{"compound": "gas-phase reaction CH3C(CH3)NCHCH2 → CH3C(CH2)NCHCH2 + H", "method": "a collision-limit estimate on PBE0-D3(BJ) with Lindemann falloff", "remark": "not checked against measurements", "log10 of the upper limit to the rate constant in s⁻¹ at 300 °C in 100 Pa of N2": -14.6}
{"compound": "gas-phase reaction CH2CCHNH2 → CHCCHNH2 + H", "method": "a collision-limit estimate on ωB97M(2)//PBE0-D3(BJ) with Lindemann falloff", "remark": "not checked against measurements", "log10 of the upper limit to the rate constant in s⁻¹ at 300 °C in 100 Pa of N2": -15.1}